Calculated properties

Calculations on a TiC (100) contact to NiO (100) with r2SCAN+rVV10 with HSE06 band edges (remark: this method failed a lab check: a barrier's change between two metals on one substrate) yield an n-type barrier height of 2.36 eV and a p-type barrier height of 2.27 eV.

Calculations on Ag(111) on NaF(110) (rock salt structure) with r2SCAN+rVV10 with HSE06 band edges yield an n-type barrier height of 3.78 eV.

Calculations on a Pt (110) contact to GaAs (110) with r2SCAN+rVV10 with HSE06 band edges (remark: this method failed a lab check: a barrier's change between two metals on one substrate) yield an n-type barrier height of 0.885 eV and a p-type barrier height of 0.421 eV. Experiment gives Pt on GaAs a Schottky barrier for electrons of 0.94 eV ((110) face, 300 K, n-type, AC surface, C-V) and a Schottky barrier for holes of 0.48 eV (p-type, vacuum-cleaved surface, capacitance-voltage).

Calculations on P63/mmc Co(0001) on P63/mmc SrAgP(0001) with r2SCAN+rVV10 with HSE06 band edges (remark: this method failed a lab check: a barrier's change between two metals on one substrate) yield an n-type barrier height of 0.832 eV and a p-type barrier height of 0.111 eV.

With r2SCAN+rVV10 with HSE06 band edges, we obtain for an In (001) contact to Ba2ZrS4 (001) (remark: this method failed a lab check: a barrier's change between two metals on one substrate) an n-type barrier height of -0.415 eV and a p-type barrier height of 1.78 eV.

With r2SCAN+rVV10 with HSE06 band edges, we obtain for the WO3 (001) (monoclinic tungsten trioxide type)/Pt3Sn (111) interface an n-type barrier height of 0.350 eV.

With r2SCAN+rVV10 with HSE06 band edges, we obtain for the single-layer PtS2/TaN (100) interface (remark: the sheet didn't stay whole; this method failed a lab check: a barrier's change between two contacts, against spectra) an n-type barrier height of 0.991 eV and a p-type barrier height of 1.66 eV.

Calculations on Fm-3m Al(110) on P21 HfZrO4(001) [ferroelectric hafnia (100)], fit 4 with r2SCAN+rVV10 with HSE06 band edges (remark: this method failed a lab check: a barrier's change between two metals on one substrate) yield an n-type barrier height of 1.17 eV and a p-type barrier height of 4.55 eV.

Calculations on an Ag (100) contact to SrZnO2 (101), fit 2 with r2SCAN+rVV10 with HSE06 band edges (remark: this method failed a lab check: a barrier's change between two metals on one substrate) yield an n-type barrier height of 1.78 eV and a p-type barrier height of 2.08 eV.

With r2SCAN+rVV10 with HSE06 band edges, we obtain for a Nb2GaC (0001) contact to orthorhombic SrZrO3 (001) (remark: this method failed a lab check: a barrier's change between two metals on one substrate) an n-type barrier height of 0.714 eV and a p-type barrier height of 4.59 eV.

Calculations on a V3Si (110) contact to trigonal Si3N4 (10-10) with r2SCAN+rVV10 with HSE06 band edges (remark: this method failed a lab check: a barrier's change between two metals on one substrate) yield an n-type barrier height of 3.62 eV and a p-type barrier height of 2.52 eV.

With r2SCAN with HSE06 band edges, we obtain for the SiGe (100)–In interface an n-type barrier height of 0.786 eV and a p-type barrier height of 0.248 eV.

With r2SCAN+rVV10 with HSE06 band edges, we obtain for monolayer MoTe2 on Sn(101) (remark: this method failed a lab check: a barrier's change between two contacts, against spectra) an n-type barrier height of 0.517 eV and a p-type barrier height of 0.859 eV.

Calculations on a ThTe (111) contact to TiO2 (101) [P4_2/mnm] with r2SCAN+rVV10 with HSE06 band edges (remark: this method failed a lab check: a barrier's change between two metals on one substrate) yield an n-type barrier height of 0.444 eV and a p-type barrier height of 2.93 eV.

With r2SCAN+rVV10 with HSE06 band edges, we obtain for a Pt (111) contact to YSF (0001), fit 2 (remark: this method failed a lab check: a barrier's change between two metals on one substrate) an n-type barrier height of 1.81 eV and a p-type barrier height of 1.73 eV.

With r2SCAN+rVV10 with HSE06 band edges, we obtain for a WSi2 (001) contact to ZrSe2 (0001) (remark: this method failed a lab check: a barrier's change between two metals on one substrate) an n-type barrier height of 0.151 eV and a p-type barrier height of 0.695 eV.